Relaxed structures from a DFT study of interstitial H near the interface of SiO2 on GaN(1-100)

They can include metastable forms and reference structures, such as a clean host or a free molecule. Learned potentials proposed many of the starting structures, and made any amorphous part.

A periodic cell (Ga80H5N80O70Si35, charge -1), relaxed in r2SCAN:
270
Lattice="12.7344 0 0 0 10.3688 0 -0.7418 0.9081 25.2844" pbc="T T T"
N 10.876 4.69 0.427
Ga 1.415 2.71 0.632
Ga 10.904 2.715 0.616
N 4.564 4.824 0.638
N 7.7 4.596 0.712
N 1.381 4.7 0.684
Ga 10.929 7.924 0.683
Ga 7.724 8.011 0.697
Ga 1.357 8.102 0.667
N 10.833 9.876 0.689
N 4.577 10.016 0.701
Ga 4.582 2.869 0.821
Ga 4.509 8.057 0.769
N 1.371 9.949 0.876
N 7.69 9.98 0.904
Ga 7.728 2.682 0.966
Ga 12.48 5.392 1.487
Ga 2.916 0.249 1.623
Ga 12.518 0.209 1.555
N 12.512 2.178 1.572
Ga 9.327 5.353 1.558
Ga 2.945 5.458 1.595
N 9.318 7.299 1.643
N 12.513 7.324 1.624
Ga 9.335 0.199 1.746
N 2.983 2.21 1.677
Ga 6.151 5.424 1.655
N 2.923 7.385 1.68
N 6.134 7.37 1.675
Ga 6.095 0.243 1.789
N 9.402 2.145 1.754
N 6.108 2.183 1.844
Ga 12.509 2.801 3.412
N 2.958 4.785 3.445
N 9.334 4.763 3.435
N 12.492 4.761 3.375
Ga 12.512 8 3.437
Ga 2.953 2.825 3.49
Ga 9.364 2.811 3.539
N 6.14 4.789 3.499
Ga 2.931 8.026 3.488
Ga 6.134 7.989 3.514
Ga 9.334 7.958 3.478
N 2.984 9.974 3.512
N 12.47 9.955 3.469
Ga 6.138 2.836 3.611
N 6.125 9.938 3.584
N 9.327 9.915 3.551
Ga 1.343 5.416 4.341
Ga 1.348 0.218 4.357
Ga 7.739 0.215 4.445
Ga 10.931 0.212 4.423
N 1.35 2.182 4.387
N 10.952 2.171 4.431
Ga 4.529 5.429 4.4
Ga 7.752 5.413 4.394
Ga 10.936 5.406 4.356
N 1.347 7.366 4.421
N 4.527 7.372 4.435
N 7.739 7.356 4.43
N 10.934 7.351 4.413
Ga 4.526 0.235 4.456
N 4.529 2.193 4.468
N 7.761 2.175 4.464
Ga 1.353 2.819 6.214
Ga 10.931 2.82 6.247
N 1.353 4.778 6.205
N 7.748 4.776 6.245
N 10.923 4.775 6.22
Ga 1.36 8.008 6.248
Ga 10.939 7.998 6.244
N 1.359 9.962 6.229
Ga 4.539 2.832 6.274
Ga 7.753 2.821 6.279
N 4.547 4.786 6.251
Ga 4.533 8.008 6.266
Ga 7.74 8.001 6.261
N 10.923 9.95 6.268
N 4.54 9.958 6.288
N 7.737 9.953 6.283
Ga 2.938 5.423 7.141
N 2.939 2.185 7.158
N 6.149 2.188 7.18
N 9.342 2.184 7.199
N 12.51 2.18 7.17
Ga 6.15 5.419 7.156
Ga 9.343 5.412 7.16
Ga 12.508 5.416 7.152
N -0.21 7.368 7.217
N 2.941 7.374 7.215
N 6.133 7.368 7.183
N 9.346 7.363 7.173
Ga 2.937 10.598 7.163
Ga 6.136 10.599 7.171
Ga 9.338 10.596 7.172
Ga 12.518 10.592 7.162
Ga -0.233 2.827 8.987
Ga 2.948 2.829 8.971
Ga 6.154 2.834 9
Ga 9.332 2.827 9.03
N -0.231 4.784 9.005
N 2.943 4.787 8.984
N 6.159 4.786 9.006
N 9.341 4.777 9.012
Ga 6.131 8.009 9.014
Ga 9.357 8.009 8.995
N -0.215 9.957 9.007
N 2.946 9.962 9.005
N 6.134 9.959 9.002
N 9.336 9.964 9.011
Ga -0.191 8.009 9.061
Ga 2.945 8.017 9.061
N 1.359 2.17 9.874
N 4.553 2.179 9.879
Ga 1.36 5.447 9.917
Ga 4.546 5.434 9.884
Ga 7.757 5.4 9.945
N 7.752 7.352 9.877
Ga 1.369 10.573 9.944
Ga 4.538 10.587 9.917
Ga 7.724 10.618 9.889
Ga 10.934 10.601 9.917
N 7.729 2.205 9.968
N 10.923 2.193 9.955
Ga 10.919 5.406 9.958
N 4.537 7.384 9.995
N 10.942 7.36 9.964
N 1.39 7.392 10.094
Ga 1.369 2.864 11.646
Ga 4.541 2.841 11.672
N 1.352 4.828 11.733
N 4.551 4.799 11.693
Ga 7.765 8.029 11.656
N 10.938 9.948 11.739
N 4.521 9.954 11.743
N 7.712 9.974 11.692
Ga 7.704 2.829 11.824
Ga 10.932 2.843 11.787
N 7.778 4.772 11.813
N 10.898 4.791 11.817
Ga 10.949 7.999 11.782
N 1.376 9.928 11.774
Ga 4.565 8.019 11.855
Ga 1.402 8.007 12.022
N 2.941 2.221 12.535
N -0.172 2.142 12.626
N 6.242 7.33 12.626
Ga 9.317 10.578 12.606
N 6.08 2.136 12.734
N 9.328 2.143 12.658
Ga 2.974 5.41 12.669
Ga 6.138 5.373 12.664
N 9.314 7.417 12.666
Ga -0.212 10.541 12.704
Ga 6.124 10.541 12.678
Ga 2.951 10.608 12.733
Ga -0.223 5.364 12.762
Ga 9.335 5.435 12.824
N -0.25 7.318 12.925
N 3.095 7.367 13.126
H 9.357 2.418 13.642
Si 2.886 2.858 14.176
O 2.877 4.445 14.172
O 5.983 4.406 14.199
O 6.089 9.535 14.207
O 9.16 9.772 14.207
H 2.877 10.275 14.211
Si 0.026 2.756 14.256
Si 5.75 2.833 14.338
O -0.197 4.339 14.27
Si 6.368 7.962 14.271
Si 9.214 8.176 14.272
O -0.236 9.615 14.286
Si 12.146 8.073 14.53
O 9.465 5.039 14.606
O 1.498 2.295 14.796
O 4.266 2.35 14.837
Si 3.63 7.482 14.905
O 7.825 7.597 14.908
O 5.208 7.074 14.966
O 10.601 7.749 14.961
O 11.635 1.923 15.064
O 6.676 2.146 15.436
O 3.689 8.914 15.711
O 0.169 7.388 15.775
O 2.846 6.447 15.861
Si 9.362 4.718 16.18
O 7.903 4.133 16.523
Si 11.364 2.294 16.611
O 10.392 3.553 16.622
Si 7.265 2.7 16.831
O 8.237 1.477 17.167
O 0.039 2.702 17.269
O 9.604 5.888 17.268
Si 3.914 9.157 17.319
O 10.767 1.037 17.426
Si 0.111 7.59 17.396
Si 2.792 6.408 17.494
O 0.432 9.163 17.602
O 2.823 10.296 17.697
O 1.25 6.578 17.953
O 3.636 7.699 17.989
O 5.316 9.604 18.025
O 6.273 2.961 18.061
Si 9.357 1.092 18.225
O 3.436 5.083 18.152
O 11.488 7.298 18.199
Si 1.461 9.988 18.524
Si 10.124 6.551 18.645
Si 0.436 2.505 18.823
O 9.042 10.046 18.851
O 0.822 0.968 19.092
O 1.647 3.476 19.105
O 8.957 7.534 19.168
O 9.41 2.269 19.336
Si 3.111 4.02 19.344
O 4.147 2.792 19.397
Si 5.737 2.559 19.524
Si 5.656 9.845 19.626
O 1.853 9.011 19.721
O 6.07 1.022 19.834
O 11.946 2.946 19.758
O 10.442 5.608 19.946
Si 8.587 8.916 19.896
O 6.968 8.992 20.096
Si 10.594 2.408 20.442
O 4.335 9.568 20.537
O 6.394 3.427 20.728
O 3.138 4.688 20.8
O 3.329 7.242 20.929
Si 2.937 8.789 20.883
O 10.881 0.927 20.972
O 8.168 5.334 21.164
O 5.487 5.828 21.218
Si 9.77 5.094 21.344
O 9.476 9.099 21.255
O 10.1 3.512 21.502
Si 6.693 4.789 21.548
Si 3.89 5.889 21.537
O -0.6 9.052 21.806
Si 10.768 9.928 21.834
H 1.534 2.59 21.863
O 2.115 9.171 22.198
O 10.355 5.779 22.719
Si 0.641 9.413 22.853
O 0.439 11.018 23.043
O 3.487 5.762 23.107
Si 1.437 1.915 23.164
O 6.684 4.654 23.165
O 2.859 1.118 23.426
O 10.62 10.441 23.351
O 8.274 11.018 23.836
O 5.516 11.113 23.848
O 8.258 6.57 23.94
Si 9.865 6.461 24.123
O 5.622 6.792 24.132
O 0.991 3.021 24.242
O 0.54 8.537 24.192
Si 9.798 1.024 24.329
Si 6.888 5.823 24.264
Si 4.095 1.358 24.397
O 10.128 2.593 24.384
Si 4.029 6.595 24.375
O 10.403 7.93 24.383
Si 6.927 1.175 24.547
O 3.467 8.075 24.495
H 7.041 8.707 24.476
O 4.205 2.948 24.561
O 7.076 2.745 24.677
H 0.669 5.958 25.006

A periodic cell (Ga80H5N80O70Si35, charge +1), relaxed in r2SCAN:
270
Lattice="12.7344 0 0 0 10.3688 0 -0.7418 0.9081 25.2844" pbc="T T T"
N 10.893 4.713 0.404
N 4.577 4.852 0.617
Ga 1.409 8.044 0.598
N 10.851 9.921 0.613
N 1.471 10.037 0.586
Ga 1.42 2.807 0.664
Ga 10.915 2.786 0.675
N 7.715 4.623 0.683
N 1.401 4.757 0.654
Ga 10.94 7.927 0.659
Ga 7.735 8.019 0.685
Ga 4.6 2.898 0.793
Ga 4.554 8.067 0.798
N 4.628 10.023 0.807
Ga 7.729 2.712 0.918
N 7.703 9.994 0.88
Ga 12.548 0.236 1.5
N 12.515 2.188 1.548
Ga 9.325 5.38 1.549
Ga 12.502 5.439 1.474
Ga 6.167 5.435 1.649
Ga 2.976 5.487 1.592
N 9.348 7.326 1.618
N 12.555 7.39 1.58
Ga 9.336 0.215 1.722
Ga 2.996 0.285 1.685
N 2.985 2.237 1.661
N 9.415 2.159 1.698
N 2.926 7.428 1.668
N 6.166 7.378 1.675
Ga 6.149 0.27 1.829
N 6.125 2.21 1.812
N 12.509 4.787 3.335
Ga 12.52 2.827 3.419
N 2.975 4.81 3.423
N 9.351 4.776 3.405
Ga 12.538 8.009 3.428
N 12.53 9.974 3.359
Ga 9.375 2.826 3.52
Ga 2.973 2.856 3.493
N 6.157 4.803 3.482
Ga 2.947 8.027 3.502
Ga 6.162 8.001 3.522
Ga 9.354 7.973 3.47
N 9.357 9.932 3.51
N 2.971 9.984 3.486
Ga 6.155 2.854 3.597
N 6.154 9.951 3.595
Ga 1.36 5.429 4.339
Ga 10.95 5.42 4.345
Ga 1.361 0.248 4.369
Ga 10.968 0.224 4.379
N 1.362 2.204 4.362
N 4.543 2.202 4.44
N 7.782 2.186 4.43
N 10.966 2.181 4.394
Ga 4.551 5.442 4.399
Ga 7.769 5.422 4.39
N 1.36 7.38 4.405
N 4.545 7.387 4.415
N 7.767 7.366 4.412
N 10.962 7.369 4.379
Ga 4.545 0.247 4.454
Ga 7.772 0.226 4.452
Ga 1.367 2.831 6.215
Ga 10.944 2.826 6.235
N 1.366 4.786 6.181
N 4.561 4.79 6.229
N 7.765 4.78 6.222
N 10.94 4.781 6.187
Ga 10.96 8.004 6.235
N 1.37 9.969 6.202
N 10.955 9.958 6.211
Ga 4.556 2.837 6.267
Ga 7.77 2.827 6.267
Ga 1.374 8.013 6.251
Ga 4.549 8.013 6.266
Ga 7.761 8.005 6.26
N 4.549 9.963 6.263
N 7.763 9.957 6.266
N 2.953 2.189 7.135
N 12.523 2.185 7.145
Ga 2.954 5.426 7.136
Ga 6.167 5.42 7.149
Ga 12.521 5.42 7.145
N 9.369 7.366 7.149
N 6.166 2.189 7.151
N 9.361 2.185 7.171
Ga 9.36 5.414 7.151
N -0.196 7.372 7.196
N 2.955 7.378 7.194
N 6.151 7.371 7.16
Ga -0.203 10.598 7.156
Ga 2.951 10.603 7.16
Ga 6.153 10.6 7.16
Ga 9.367 10.598 7.156
Ga -0.222 2.825 8.979
Ga 2.961 2.826 8.965
Ga 6.168 2.83 8.988
Ga 9.346 2.824 9.019
N -0.219 4.781 8.981
N 2.955 4.784 8.963
N 6.172 4.782 8.983
N 9.356 4.774 8.988
Ga 6.144 8.006 9.005
Ga 9.374 8.006 8.987
N -0.203 9.954 8.983
N 2.956 9.959 8.984
N 6.147 9.955 8.977
N 9.357 9.961 8.982
Ga -0.177 8.006 9.057
Ga 2.957 8.014 9.058
N 1.37 2.164 9.854
N 4.567 2.173 9.857
N 7.743 2.199 9.944
N 10.936 2.188 9.935
Ga 1.37 5.442 9.907
Ga 4.559 5.428 9.873
Ga 7.77 5.395 9.931
Ga 10.932 5.401 9.948
N 7.767 7.347 9.854
N 10.955 7.354 9.947
Ga 1.38 10.568 9.936
Ga 4.552 10.582 9.906
Ga 7.74 10.612 9.872
Ga 10.949 10.597 9.91
N 4.551 7.378 9.975
N 1.402 7.387 10.076
Ga 1.377 2.854 11.636
Ga 7.774 8.021 11.642
Ga 4.553 2.831 11.661
N 1.359 4.817 11.714
N 4.562 4.788 11.673
N 4.532 9.945 11.723
N 10.95 9.939 11.723
N 7.723 9.966 11.669
Ga 7.714 2.82 11.81
Ga 10.943 2.834 11.777
N 7.786 4.762 11.788
N 10.908 4.782 11.798
Ga 4.575 8.011 11.845
Ga 10.96 7.99 11.773
N 1.386 9.918 11.758
Ga 1.412 7.998 12.019
N 2.951 2.212 12.517
N -0.164 2.13 12.614
N 9.338 2.134 12.639
Ga 6.148 5.364 12.649
N 6.251 7.32 12.607
N 9.322 7.408 12.647
Ga 9.326 10.569 12.592
N 6.092 2.125 12.718
Ga 2.984 5.397 12.651
Ga -0.202 10.529 12.697
Ga 6.135 10.531 12.664
Ga 2.961 10.6 12.719
Ga -0.214 5.353 12.752
Ga 9.341 5.427 12.801
N -0.242 7.306 12.911
N 3.1 7.352 13.107
H 9.364 2.41 13.623
Si 0.036 2.744 14.246
Si 2.895 2.849 14.162
O 2.884 4.436 14.154
O 5.995 4.394 14.18
O 6.094 9.524 14.188
O 9.166 9.761 14.19
H 2.885 10.265 14.195
Si 5.76 2.822 14.325
O -0.198 4.325 14.256
Si 6.374 7.951 14.255
Si 9.219 8.165 14.256
O -0.224 9.598 14.275
Si 12.151 8.058 14.52
O 9.452 5.018 14.578
O 1.509 2.286 14.785
O 4.275 2.339 14.819
O 5.212 7.062 14.947
Si 3.633 7.461 14.888
O 7.831 7.584 14.891
O 10.605 7.734 14.946
O 11.653 1.906 15.064
O 6.676 2.139 15.436
O 3.681 8.9 15.682
O 0.162 7.364 15.768
O 2.856 6.43 15.857
Si 9.344 4.704 16.148
O 7.881 4.144 16.517
Si 11.36 2.297 16.598
O 10.355 3.525 16.596
Si 7.256 2.707 16.827
O 8.234 1.49 17.178
O 9.619 5.867 17.239
O 0.018 2.75 17.271
Si 3.895 9.157 17.284
O 10.778 1.05 17.446
Si 0.103 7.571 17.387
Si 2.795 6.405 17.488
O 0.39 9.153 17.586
O 2.794 10.29 17.656
O 1.254 6.577 17.951
O 3.631 7.707 17.977
O 5.292 9.626 17.991
O 6.279 2.963 18.074
Si 9.355 1.082 18.216
O 3.431 5.088 18.174
O 11.495 7.26 18.221
Si 1.432 9.99 18.479
Si 10.126 6.508 18.621
Si 0.428 2.516 18.811
O 9.051 10.014 18.813
O 0.799 0.972 19.056
O 1.631 3.48 19.143
O 8.95 7.477 19.155
Si 3.107 4.008 19.347
O 9.398 2.228 19.378
O 4.128 2.766 19.376
Si 5.717 2.542 19.516
Si 5.638 9.836 19.587
O 1.822 9.022 19.691
O 6.058 1.007 19.838
O 11.945 2.943 19.779
Si 8.56 8.878 19.829
O 10.425 5.535 19.929
O 6.949 8.966 20.038
Si 10.611 2.364 20.436
O 4.324 9.543 20.513
O 6.346 3.408 20.749
O 3.166 4.643 20.824
Si 2.923 8.767 20.82
O 3.29 7.213 20.875
O 10.921 0.885 20.97
O 8.167 5.265 21.172
O 5.489 5.847 21.22
O 9.442 9.059 21.204
Si 9.764 5.052 21.326
Si 6.664 4.775 21.54
Si 3.884 5.888 21.513
O 10.123 3.447 21.577
O -0.638 8.946 21.757
Si 10.747 9.852 21.753
O 2.098 9.138 22.156
O 10.349 5.719 22.724
Si 0.613 9.269 22.782
O 3.485 5.813 23.096
O 0.32 10.856 23.104
O 6.671 4.678 23.17
O 10.552 10.362 23.281
H 10.16 2.986 23.35
O 2.631 0.937 23.828
O 8.206 11.018 23.777
O 8.267 6.604 23.913
O 5.438 11.105 23.868
Si 9.867 6.472 24.093
O 5.63 6.848 24.121
Si 1.091 1.293 24.244
O 10.124 2.561 24.245
Si 6.887 5.868 24.237
O 0.552 8.416 24.152
Si 9.729 0.902 24.256
O 0.726 2.849 24.343
Si 4.037 6.644 24.354
O 10.432 7.931 24.361
Si 6.867 1.178 24.529
Si 4.037 1.326 24.488
O 4.116 2.921 24.535
O 3.474 8.123 24.511
H 7.069 8.737 24.461
O 7.072 2.744 24.638
H 0.692 6.015 24.976

A periodic cell (Ga80H5N80O70Si35, charge -1), relaxed in r2SCAN:
270
Lattice="12.7344 0 0 0 10.3688 0 -0.7418 0.9081 25.2844" pbc="T T T"
N 10.892 4.706 0.424
Ga 10.908 2.738 0.601
N 4.572 4.848 0.636
Ga 10.943 7.959 0.641
Ga 1.387 8.065 0.572
N 1.475 10.056 0.607
Ga 1.413 2.807 0.697
N 7.711 4.619 0.706
N 1.397 4.761 0.675
Ga 7.742 8.028 0.709
N 10.867 9.909 0.685
Ga 4.597 2.891 0.813
Ga 4.548 8.068 0.804
N 4.629 10.022 0.848
N 7.696 9.993 0.946
Ga 7.738 2.707 0.955
Ga 12.532 0.248 1.499
Ga 9.344 5.375 1.541
Ga 12.478 5.441 1.463
N 12.521 2.2 1.586
Ga 2.966 5.497 1.595
N 9.348 7.323 1.635
N 12.554 7.389 1.593
Ga 9.359 0.22 1.735
Ga 2.987 0.292 1.697
N 2.991 2.245 1.702
N 9.408 2.165 1.743
Ga 6.17 5.435 1.655
N 2.914 7.436 1.672
N 6.156 7.377 1.697
N 6.116 2.216 1.849
Ga 6.148 0.277 1.859
Ga 12.517 2.835 3.418
N 2.974 4.822 3.442
N 9.352 4.785 3.425
N 12.51 4.797 3.354
Ga 12.538 8.018 3.421
N 12.538 9.982 3.39
Ga 9.378 2.833 3.529
Ga 2.973 2.866 3.513
N 6.156 4.812 3.504
Ga 2.941 8.036 3.499
Ga 6.16 8.008 3.529
Ga 9.357 7.981 3.467
N 9.358 9.937 3.545
N 2.971 9.992 3.512
Ga 6.155 2.863 3.618
N 6.151 9.957 3.634
Ga 1.354 5.44 4.341
Ga 10.951 5.429 4.347
Ga 10.972 0.231 4.387
Ga 1.358 0.259 4.379
N 1.363 2.216 4.391
N 10.97 2.189 4.422
Ga 7.774 5.432 4.393
Ga 4.55 5.453 4.405
N 1.36 7.39 4.422
N 4.54 7.398 4.433
N 7.767 7.375 4.429
N 10.964 7.378 4.397
Ga 7.777 0.236 4.463
Ga 4.542 0.257 4.469
N 4.543 2.212 4.472
N 7.781 2.196 4.461
Ga 1.369 2.844 6.225
Ga 10.949 2.837 6.242
N 1.37 4.799 6.199
N 4.564 4.804 6.247
N 7.768 4.793 6.24
N 10.944 4.793 6.206
Ga 10.963 8.015 6.236
N 1.375 9.981 6.226
N 10.959 9.969 6.235
Ga 7.774 2.839 6.279
Ga 4.559 2.85 6.283
Ga 1.376 8.025 6.254
Ga 4.549 8.025 6.272
Ga 7.764 8.017 6.263
N 4.55 9.975 6.289
N 7.766 9.968 6.29
Ga 2.955 5.439 7.144
N -0.208 2.197 7.166
N 2.957 2.202 7.157
N 6.169 2.202 7.175
N 9.365 2.198 7.192
Ga -0.21 5.433 7.152
Ga 6.17 5.434 7.155
Ga 9.364 5.427 7.157
N -0.193 7.384 7.212
N 2.957 7.391 7.211
N 6.153 7.385 7.175
N 9.372 7.379 7.164
Ga -0.199 10.611 7.166
Ga 2.953 10.616 7.173
Ga 6.157 10.613 7.171
Ga 9.372 10.61 7.165
Ga -0.215 2.837 8.989
Ga 2.969 2.841 8.976
Ga 6.175 2.844 9.001
Ga 9.352 2.837 9.028
N -0.212 4.795 8.997
N 2.96 4.798 8.98
N 6.176 4.797 8.997
N 9.361 4.787 9.002
Ga 6.149 8.02 9.012
Ga 9.379 8.019 8.993
N -0.197 9.967 9.001
N 2.963 9.973 9.003
N 6.153 9.969 8.995
N 9.362 9.974 8.999
Ga -0.173 8.019 9.064
Ga 2.961 8.028 9.066
N 1.379 2.178 9.866
N 4.575 2.188 9.875
N 10.942 2.199 9.948
Ga 4.565 5.443 9.883
Ga 7.775 5.408 9.938
Ga 1.376 5.456 9.919
N 7.772 7.361 9.865
Ga 1.386 10.582 9.948
Ga 4.558 10.596 9.918
Ga 7.747 10.626 9.884
Ga 10.954 10.609 9.921
N 7.75 2.213 9.96
Ga 10.938 5.413 9.956
N 4.556 7.393 9.988
N 10.96 7.367 9.958
N 1.407 7.4 10.089
Ga 1.391 2.868 11.644
Ga 4.567 2.846 11.676
N 1.369 4.83 11.729
N 4.569 4.804 11.687
Ga 7.782 8.034 11.651
N 10.957 9.949 11.736
N 4.541 9.96 11.737
N 7.732 9.98 11.682
Ga 7.725 2.833 11.823
Ga 10.953 2.845 11.786
N 7.791 4.775 11.794
N 10.915 4.792 11.805
Ga 10.967 7.999 11.784
N 1.395 9.929 11.77
Ga 4.581 8.025 11.856
Ga 1.419 8.009 12.029
N 2.965 2.225 12.526
N -0.146 2.14 12.605
N 6.258 7.334 12.615
Ga 9.336 10.582 12.607
N 6.104 2.14 12.734
N 9.349 2.146 12.653
Ga 2.992 5.415 12.666
Ga 6.156 5.378 12.66
N 9.327 7.416 12.654
Ga -0.194 10.541 12.706
Ga 6.145 10.546 12.677
Ga 2.97 10.613 12.731
Ga -0.208 5.355 12.766
Ga 9.346 5.433 12.808
N -0.234 7.309 12.918
N 3.108 7.369 13.116
H 9.379 2.426 13.636
Si 0.042 2.733 14.249
Si 2.908 2.86 14.171
O 2.891 4.447 14.166
O 6.003 4.41 14.19
O 6.106 9.534 14.198
O 9.17 9.767 14.199
H 2.899 10.28 14.207
Si 5.778 2.837 14.346
O -0.203 4.314 14.263
Si 6.38 7.96 14.266
Si 9.225 8.171 14.265
O -0.209 9.597 14.273
Si 12.161 8.06 14.53
O 9.431 4.991 14.567
O 1.521 2.288 14.78
O 4.289 2.354 14.829
O 5.217 7.068 14.949
Si 3.64 7.484 14.906
O 7.837 7.589 14.897
O 10.612 7.737 14.942
O 11.665 1.841 15.01
O 6.699 2.156 15.446
O 3.71 8.923 15.688
O 0.169 7.37 15.773
O 2.849 6.455 15.858
Si 9.369 4.653 16.143
O 10.33 3.411 16.499
Si 11.35 2.197 16.559
O 7.897 4.142 16.556
Si 7.285 2.69 16.859
O 8.252 1.466 17.179
O 0.016 2.677 17.189
O 9.758 5.795 17.199
Si 3.905 9.185 17.301
O 10.767 0.945 17.381
Si 0.094 7.608 17.397
Si 2.788 6.434 17.497
O 0.416 9.187 17.549
O 2.802 10.322 17.635
O 1.245 6.601 17.953
O 3.632 7.729 17.971
O 5.291 9.64 18.02
O 6.284 2.931 18.085
Si 9.372 1.021 18.224
O 3.461 5.129 18.166
O 11.466 7.338 18.193
Si 1.441 10.019 18.472
Si 10.11 6.538 18.59
Si 0.432 2.541 18.75
O 9.001 9.971 18.8
O 8.819 7.442 18.934
O 0.841 1.013 19.037
O 1.659 3.508 18.998
O 9.475 2.183 19.338
Si 3.11 4.037 19.326
O 4.142 2.807 19.391
Si 5.726 2.538 19.543
O 1.84 9.014 19.644
Si 5.63 9.822 19.634
O 11.951 3.049 19.651
Si 8.555 8.789 19.805
O 6.028 1.001 19.876
O 10.413 5.647 19.929
O 6.93 8.934 20.05
Si 10.69 2.368 20.413
O 4.291 9.549 20.539
O 6.365 3.413 20.754
O 3.105 4.681 20.801
O 11.237 0.939 20.88
O 3.276 7.242 20.931
Si 2.867 8.79 20.854
O 9.559 8.752 21.064
O 8.165 5.299 21.168
O 5.464 5.821 21.221
Si 9.779 5.069 21.312
O 10.152 3.498 21.449
Si 6.681 4.784 21.544
Si 3.862 5.893 21.523
H 9.153 10.885 21.64
Si 10.46 10.066 21.728
O 11.916 9.07 21.785
O 1.962 9.167 22.121
O 10.344 5.739 22.718
Si 0.44 9.348 22.738
O 3.482 5.79 23.11
O 0.328 10.951 23.101
O 6.674 4.681 23.173
O 10.614 10.421 23.378
O 2.656 0.892 23.858
O 8.264 6.603 23.949
O 8.235 11.011 23.922
O 5.448 11.075 23.918
Si 9.875 6.467 24.09
O 5.626 6.829 24.141
O 0.495 8.488 24.132
Si 9.783 1.033 24.291
Si 1.118 1.309 24.253
Si 6.893 5.856 24.252
O 10.09 2.613 24.384
O 0.849 2.883 24.384
Si 4.033 6.629 24.365
O 10.433 7.917 24.391
Si 4.049 1.31 24.517
O 3.467 8.108 24.522
H 7.028 8.73 24.489
Si 6.88 1.172 24.58
O 4.099 2.906 24.561
O 6.966 2.748 24.68
H 0.687 6.003 24.991
